At the DFT (PBEsol) level, Cl substituting for Be (site 2 of 2) in BeP2 (space group C2/c) (1 in 8) shows a lattice constant a of 10.03 Å, a lattice constant b of 10.05 Å, a lattice constant c of 8.110 Å, a mean distance from the doped site to its 4 nearest neighbours of 2.895 Å and a change in volume per atom of 4.431 %.

At the r2SCAN meta-GGA level, a N<sub>O</sub> center (2-fold site) in tetragonal bismuth tungstate (space group P4<sub>2</sub>/mnm, no. 136) (substituted fraction x = 1/24) shows a lattice constant a of 5.012 Å, a lattice constant c of 10.38 Å, a mean distance from the doped site to its nearest neighbour of 1.833 Å and a change in volume per atom of -0.638 %.

At the r2SCAN+D3(BJ) level, a Ti<sub>Hf</sub> center (10-fold site) in tetragonal Hf<sub>3</sub>Te<sub>2</sub> (space group I4/mmm, no. 139) (with 6.67% titanium) shows a lattice constant a of 3.677 Å, a lattice constant c of 18.11 Å, a mean distance from the doped site to its 10 nearest neighbours of 3.055 Å and a change in volume per atom of -0.818 %.

According to r2SCAN meta-GGA, a Se<sub>As</sub> center (site 4 of 5) in monoclinic In<sub>7</sub>GaAs<sub>5</sub>Sb<sub>3</sub> (space group Pm, no. 6) (substituted fraction x = 1/10) has a lattice constant a of 6.207 Å, a mean distance from the doped site to its 4 nearest neighbours of 2.733 Å and a change in volume per atom of 1.096 %.

According to DFT (PBEsol), monoclinic Zn<sub>4</sub>S<sub>3</sub>Se (space group Cm, no. 8) has a lattice constant a of 6.640 Å, a lattice constant b of 3.836 Å, a lattice constant c of 12.73 Å, a density of 4.543 g/cm³, a mean distance to the nearest neighbour of 2.330 Å and a mean distance from Se to its 4 nearest neighbours of 2.405 Å.

According to DFT (PBEsol), orthorhombic LiB<sub>6</sub>C (space group Amm2, no. 38) has a lattice constant a of 4.687 Å, a lattice constant b of 8.964 Å, a lattice constant c of 5.630 Å, a density of 2.353 g/cm³, a mean distance to the nearest neighbour of 1.723 Å and a mean distance from Li to its 12 nearest neighbours of 2.367 Å.

At the r2SCAN meta-GGA level, Sc3Cu2Ga3 (space group Cmcm) shows a lattice constant a of 4.116 Å, a lattice constant b of 9.876 Å and a lattice constant c of 13.60 Å.

According to HSE06 hybrid DFT, In substituting for Y in Y3BiO6 (space group R-3) (1 in 12) has a lattice constant a of 9.642 Å, a lattice constant c of 11.42 Å, a mean distance from the doped site to its 6 nearest neighbours of 2.268 Å and a change in volume per atom of -0.806 %.

At the r2SCAN meta-GGA level, tetragonal AlPd<sub>23</sub>Sn<sub>8</sub> (space group P4/mmm, no. 123) shows a lattice constant a of 8.075 Å and a lattice constant c of 7.866 Å.

According to r2SCAN meta-GGA, Au substituting for Pt in Ba4PtPd2 (space group I-42d) (1 in 4) has a lattice constant a of 9.811 Å, a lattice constant c of 9.768 Å, a mean distance from the doped site to its 8 nearest neighbours of 3.459 Å and a change in volume per atom of 1.039 %.

At the r2SCAN meta-GGA level, tetragonal Cu<sub>2</sub>PdCo<sub>4</sub>Ni (space group P4/mmm, no. 123) shows a lattice constant a of 3.496 Å, a lattice constant c of 7.582 Å, a density of 9.462 g/cm³, a mean distance to the nearest neighbour of 2.472 Å and a mean distance from Ni to its 12 nearest neighbours of 2.504 Å.

According to r2SCAN meta-GGA, a Ta<sub>Fe</sub> center (next to 4 Fe and 4 Ge) in cubic Fe<sub>3</sub>Ge (space group Fm-3m, no. 225) (substituted fraction x = 1/24) has a lattice constant a of 5.797 Å, a mean distance from the doped site to its 8 nearest neighbours of 2.629 Å and a change in volume per atom of 2.369 %.

According to r2SCAN meta-GGA, a Co<sub>Ni</sub> center in tetragonal PtPd<sub>4</sub>Ni<sub>4</sub> (space group I4/mmm, no. 139) (substituted fraction x = 1/12) has a lattice constant a of 8.093 Å, a lattice constant c of 3.652 Å, a mean distance from the doped site to its 12 nearest neighbours of 2.645 Å and a change in volume per atom of 0.335 %.

At the r2SCAN meta-GGA level, Sc4Au2CuGa (space group R-3m) shows a lattice constant a of 4.729 Å and a lattice constant c of 23.18 Å.

According to DFT (PBEsol), Al substituting for Fe in Nb6FeSn (space group Pm-3) (1 in 4) has a lattice constant a of 5.158 Å, a mean distance from the doped site to its 12 nearest neighbours of 2.904 Å and a change in volume per atom of 0.982 %.

According to r2SCAN meta-GGA, a Ga<sub>Si</sub> center (9-fold site) in trigonal NbMoSi (space group P31m, no. 157) (substituted fraction x = 1/9) has a lattice constant a of 6.936 Å, a lattice constant c of 3.335 Å, a mean distance from the doped site to its 9 nearest neighbours of 2.699 Å and a change in volume per atom of 0.482 %.

According to r2SCAN meta-GGA, Cr substituting for Zr in cubic BaZrO3 (space group Pm-3m) (25% Cr) has a lattice constant a of 4.134 Å, a mean distance from the doped site to its 6 nearest neighbours of 1.984 Å and a change in volume per atom of -4.952 %.

According to r2SCAN+rVV10, a Sb<sub>Hf</sub> center in CdI2-type hafnium ditelluride (substituted fraction x = 1/9) has a lattice constant a of 4.018 Å, a lattice constant c of 6.699 Å, a mean distance from the doped site to its 6 nearest neighbours of 2.996 Å and a change in volume per atom of 1.259 %.

At the r2SCAN meta-GGA level, a Ta<sub>Nb</sub> center (site 2 of 4) in trigonal NbGeC<sub>2</sub> (space group P3m1, no. 156) (with 8.33% tantalum) shows a lattice constant a of 3.301 Å, a lattice constant c of 22.29 Å, a mean distance from the doped site to its 4 nearest neighbours of 2.064 Å and a change in volume per atom of -0.033 %.

At the r2SCAN meta-GGA level, a Te<sub>S</sub> center in orthorhombic Ag<sub>2</sub>HgSiS<sub>2</sub>Se<sub>2</sub> (space group Fmm2, no. 42) (substituted fraction x = 1/8) shows a lattice constant a of 8.159 Å, a lattice constant b of 8.196 Å, a lattice constant c of 11.76 Å, a mean distance from the doped site to its nearest neighbour of 2.520 Å and a change in volume per atom of 1.816 %.

According to r2SCAN meta-GGA, Y8GeAs4S3 (space group R-3m) has a lattice constant a of 8.111 Å and a lattice constant c of 19.83 Å.

According to r2SCAN meta-GGA, a vanadium-on-Al substitution in double perovskite strontium aluminum tantalate (substituted fraction x = 1/4) has a lattice constant a of 7.822 Å, a mean distance from the doped site to its 6 nearest neighbours of 1.956 Å and a change in volume per atom of 1.357 %.

According to r2SCAN meta-GGA, a Bi<sub>Sn</sub> center in monoclinic Ba<sub>2</sub>CaSnSe<sub>4</sub> (space group P2/m, no. 10) (substituted fraction x = 1/4) has a lattice constant a of 7.646 Å, a lattice constant b of 4.533 Å, a lattice constant c of 7.790 Å, a mean distance from the doped site to its 6 nearest neighbours of 3.128 Å and a change in volume per atom of 0.351 %.

At the HSE06 hybrid DFT level, elpasolite-type K2LiFeF6 (space group Fm-3m) shows a lattice constant a of 8.060 Å.